Calculated properties

compound, space group, theory, computed band gap [eV]
K2Ga3, I4/mmm, r2SCAN, 0.54